{"formula": "NbZr2C", "sg": "Cmcm", "case": "(010)-plane biaxial strain: +2%", "xc": "r²SCAN", "remark": "without LO-TO splitting", "highest phonon wavenumber at q = 0 (without LO–TO splitting) [1/cm]": 469}
{"formula": "Y3ZnCu2", "sg": "P4/mmm", "xc": "PET-MAD-S 1.6 (machine-learned potential)", "remark": "without LO-TO splitting", "highest phonon wavenumber at q = 0 (without LO–TO splitting) [1/cm]": 159}
{"formula": "AuInSn", "sg": "Ima2", "xc": "PBEsol", "remark": "without LO-TO splitting", "highest phonon wavenumber at q = 0 (without LO–TO splitting) [1/cm]": 144}
{"formula": "Ta2CuRuNi2Ga2", "sg": "C222", "case": "in the V2CuRuNi2Ga2 lattice", "xc": "PBEsol", "remark": "without LO-TO splitting", "highest phonon wavenumber at q = 0 (without LO–TO splitting) [1/cm]": 307}
{"formula": "V6ZnAu", "sg": "Pm-3", "xc": "MACE-MPA-0 (machine-learned potential)", "remark": "without LO-TO splitting", "highest phonon wavenumber at q = 0 (without LO–TO splitting) [1/cm]": 185}
{"formula": "ordered Ta1.5Nb0.5C", "sg": "Pm", "xc": "PET-OMAD-S (machine-learned potential)", "remark": "without LO-TO splitting", "highest phonon wavenumber at q = 0 (without LO–TO splitting) [1/cm]": 695}
{"formula": "Hf2ZrAl", "sg": "P4/mmm", "xc": "rev-vdW-DF2", "remark": "without LO-TO splitting", "highest phonon wavenumber at q = 0 (without LO–TO splitting) [1/cm]": 249}
{"formula": "stannous telluride", "sg": "Cmcm", "xc": "r2SCAN+D3(BJ)", "remark": "without LO-TO splitting", "highest phonon wavenumber at q = 0 (without LO–TO splitting) [1/cm]": 205}
{"formula": "BaMg3Se4", "sg": "P63/mmc", "xc": "MACE-MPA-0 (machine-learned potential)", "remark": "without LO-TO splitting", "highest phonon wavenumber at q = 0 (without LO–TO splitting) [1/cm]": 291}
{"formula": "Na2InYIBr5", "sg": "P1", "xc": "r²SCAN", "remark": "without LO-TO splitting", "highest phonon wavenumber at q = 0 (without LO–TO splitting) [1/cm]": 185}
{"formula": "AgCu2I4", "sg": "I-4", "xc": "PBEsol", "remark": "without LO-TO splitting", "highest phonon wavenumber at q = 0 (without LO–TO splitting) [1/cm]": 175}
{"formula": "PtSiS", "sg": "Pca21", "case": "at 5 gigapascals", "xc": "PBEsol", "remark": "without LO-TO splitting", "highest phonon wavenumber at q = 0 (without LO–TO splitting) [1/cm]": 459}